compound; case; theory; result
BH3 adsorbed on the clean Rh(111) surface; non-dissociative adsorption, θ = 1.01 nm⁻²; RPBE; minimum B-Rh distance between adsorbate B and surface Rh 2.12 Å
adsorbed BO on Al/Rh-terminated RhAl(110); -; rev-vdW-DF2; "nearest surface Rh distance from adsorbate B 2.04 Å; boron–oxygen bond length in the adsorbate 1.24 Å"
BN on Si-terminated RhSi(011) in the MnP structure, indexed with b < a < c; -; rev-vdW-DF2; "nearest surface Rh distance from adsorbate B 2.03 Å; nearest surface Si distance from adsorbate N 1.74 Å; boron–nitrogen bond length in the adsorbate 1.33 Å"